First-principles data

Q: What does r²SCAN give for rutile tin(IV) oxide?
A: The energy relative to the Fd-3m structure is -269.8 meV/atom.